DFT results

We ran mBEEF on tetragonal Nb5VIn2 [I4/mmm, no. 139] and found that its volume is 18.0 Å³ per atom.
We ran HSE06 on tetragonal Mg4RhAg [P4/mmm, no. 123] and found that its calculated band gap is 0.00 eV.
When rhombohedral Hg4Cd3Se2Te5 [R3m, no. 160] is calculated with PBEsol, the formation energy is -0.27 eV per atom.
We ran PBEsol on cubic Ti2MoRu [Fm-3m, no. 225] (remark: without LO-TO splitting) and found that its highest zone-center phonon frequency is 275 cm⁻¹.